The (110) surface plane of B2 MgAu (space group Pm-3m) (d_slab = 6.9 Å) was studied in PBEsol, where its electronic density of states near the Fermi level (within about 0.2 eV) equals 0.367 states/eV per atom. Within PBEsol, Hf2CN (space group P4/mmm) is found to have an electronic density of states near the Fermi level (within about 0.2 eV) of 0.216 states/eV per atom and a ⟨vF⟩ of 9.057 10⁵ m/s. Within PBEsol, the (001) surface plane of face-centered cubic Pd (d_slab = 5.9 Å) is found to have an electronic density of states near the Fermi level (within about 0.2 eV) of 2.238 states/eV per atom. Within rev-vdW-DF2, VGe2As (space group R3m) is found to have an electronic density of states near the Fermi level (within about 0.2 eV) of 0.640 states/eV per atom and a ⟨vF⟩ of 2.758 10⁵ m/s. Within LDA, a thin (001)-oriented layer of InAs (about 14 Å thick, with nitrogen in place of the outermost arsenic) is found to have an electronic density of states near the Fermi level (within about 0.2 eV) of 0.693 states/eV per atom. Within PBEsol, the (110) surface of NiCuSe2S2 (space group P2/m) (8.7 Å film) is found to have an electronic density of states near the Fermi level (within about 0.2 eV) of 0.594 states/eV per atom. Within r2SCAN+SOC, the (110) surface of RuPdZnPb (space group P4mm) (9.1 Å film) is found to have an electronic density of states near the Fermi level (within about 0.2 eV) of 0.491 states/eV per atom. Within PBE+D3(BJ), a two-dimensional (2D) nanosheet of LaTe3 (space group Cmcm) (1 ML) (remark: doubtful) is found to have an electronic density of states near the Fermi level (within about 0.2 eV) of 0.233 states/eV per atom. The (0001) surface plane of rhombohedral Bi (space group R-3m) (d_slab = 11.6 Å) was studied in PBE (remark: doubtful), where its electronic density of states near the Fermi level (within about 0.2 eV) equals 0.090 states/eV per atom. Within revPBE, the (010) surface plane of orthorhombic PtGe (d_slab = 5.5 Å) is found to have an electronic density of states near the Fermi level (within about 0.2 eV) of 0.482 states/eV per atom. Within PBEsol, the (10-10) surface plane of ZrN (space group P6_3/mmc) (d_slab = 8.3 Å) is found to have an electronic density of states near the Fermi level (within about 0.2 eV) of 0.367 states/eV per atom. Within LDA (VWN), the (100) surface plane of Pd2Au3 (space group C2/m) (d_slab = 12.1 Å) (remark: doubtful) is found to have an electronic density of states near the Fermi level (within about 0.2 eV) of 0.495 states/eV per atom. Within r2SCAN, a thin (100)-oriented layer of WO2 (about 10 Å thick, with selenium in place of the outermost oxygen) is found to have an electronic density of states near the Fermi level (within about 0.2 eV) of 0.464 states/eV per atom. Within PBEsol, the (110) surface plane of W (space group Im-3m) (d_slab = 4.5 Å) is found to have an electronic density of states near the Fermi level (within about 0.2 eV) of 0.983 states/eV per atom. Within LDA, hcp Ru is found to have an electronic density of states near the Fermi level (within about 0.2 eV) of 0.806 states/eV per atom and a ⟨vF⟩ of 6.743 10⁵ m/s. The (001) surface plane of MoAl12 (space group Im-3) (d_slab = 3.8 Å) was studied in PBEsol (remark: doubtful), where its electronic density of states near the Fermi level (within about 0.2 eV) equals 0.689 states/eV per atom. The (010) surface plane of ZrTiSi2 (space group Pmn2_1) (d_slab = 13.4 Å) was studied in PBE, where its electronic density of states near the Fermi level (within about 0.2 eV) equals 0.557 states/eV per atom. Within LDA, a sheet of Ge2Al2S5 (space group P-3m1) (2 layers) (remark: doubtful) is found to have an electronic density of states near the Fermi level (within about 0.2 eV) of 0.036 states/eV per atom. Within WC, the (001) surface plane of Fe4Co (space group I4/mmm) (d_slab = 14.1 Å) is found to have an electronic density of states near the Fermi level (within about 0.2 eV) of 1.082 states/eV per atom, a near-EF spin polarization of -32.57 % and a largest local magnetic moment (spin contribution) of 2.850 μ_B. Within r2SCAN, the (100) surface plane of Ta5NbC6 (space group C2/m) (d_slab = 4.7 Å) is found to have an electronic density of states near the Fermi level (within about 0.2 eV) of 0.606 states/eV per atom. The (100) surface of Au3In (space group Pmmn) (4.7 Å film) was studied in PBE, where its electronic density of states near the Fermi level (within about 0.2 eV) equals 0.314 states/eV per atom. NbW6 (space group C2/m) was studied in PBEsol, where its electronic density of states near the Fermi level (within about 0.2 eV) equals 0.379 states/eV per atom. Within PBE, the (110) surface plane of B2 RuAl (space group Pm-3m) (d_slab = 8.4 Å) is found to have an electronic density of states near the Fermi level (within about 0.2 eV) of 0.842 states/eV per atom. The (001) surface plane of WMo2 (space group Fmmm) (d_slab = 20.0 Å) was studied in PBE, where its electronic density of states near the Fermi level (within about 0.2 eV) equals 0.716 states/eV per atom.